First-principles data

formula  case  method  remark  Hf 4f7/2 CLS relative to the substrate component [eV]  initial-state contribution to the substrate-referenced hafnium 4f7/2 binding-energy shift [eV]  final-state contribution to the Hf 4f7/2 core-level shift relative to the substrate peak [eV]
fluorinated m-HfO2(001) with 7.6 bridging F/nm²  surface Hf atom (bonded to 4 O and 2 F, and to P of the adsorbate; 1.0 Å below the adsorbate-free surface's top heavy atom) beside intact adsorbed PH3, 0.95 nm⁻² coverage  r2SCAN ΔSCF on r2SCAN+rVV10 geometries  its lab check passed, but had no case like this; one of several forms of this termination; the surface is metastable, as it has a lower form; less sure for a transition metal in a compound  0.01  -0.20  0.21